{"compound": "WCaAs₃", "space_group": "No. 12", "method": "r²SCAN", "average distance from the Ca site to its 13 nearest neighbors [Å]": 3.341}
{"compound": "Co₆Hf₄Mg₃Ca", "space_group": "No. 6", "method": "r²SCAN", "average distance from the Ca site to its 13 nearest neighbors [Å]": 2.958}